Simulation summary

* BaSrZn3O5 in Amm2: HSE06 volume 14.8 Å^3/atom
* LiCuGa2Se4 in I-4, -0.75% uniaxial strain along [110]: PBEsol volume 22.0 Å^3/atom
* Ba2Cu2HfSeS4 in C2/m: r2SCAN volume 23.0 Å^3/atom
* Ba2SrPbSe4 in P2/m, +0.75% biaxial strain in the (001) plane: PBEsol volume 32.2 Å^3/atom
* W2RuPt in Pmmm: OFR2 volume 14.9 Å^3/atom
* HfTiNbSn in P4mm: HSE06 volume 19.5 Å^3/atom
* ordered Hf0.5Zr1.5Pd in P4mm, at 2 gigapascals: LDA volume 18.5 Å^3/atom
* HfSn2Se6 in P-3m1: rev-vdW-DF2 volume 26.6 Å^3/atom
* Zr2N2Te in P63/mmc, -1% biaxial strain in the (0001) plane: PBEsol volume 16.1 Å^3/atom
* LiKMoO4 in I-4: SevenNet-0 (machine-learned potential) volume 19.8 Å^3/atom
* FeCu4In in F-43m: PBEsol (remark: not the ground state) volume 13.1 Å^3/atom
* Au2AgZn in Cmmm: r2SCAN volume 16.7 Å^3/atom